Simulation summary

## clean RuAl(110), ordered monolayer of the phosphonic acid C11H26NO3P (R-PO(OH)2 → RPO3H* + ½ H2, R = 11-aminoundecyl), areal density 3.99 nm⁻², 1-molecule supercell
r2SCAN+rVV10 on rev-vdW-DF2 geometries results
remark: not checked against measurements; r2SCAN+rVV10's magnetism here may be an artefact
monolayer formation energy per molecule from the uncoated substrate and the vapor (negative values favorable): -2.93 eV
work function of the surface without the monolayer: 4.80 eV